Computed values

low quartz (SiO2), N-S pair (NO–SO), defect charge +1, C1 point symmetry by HSE06 at r2SCAN's lattice -> bond length N-S (at the defect) 1.728 Å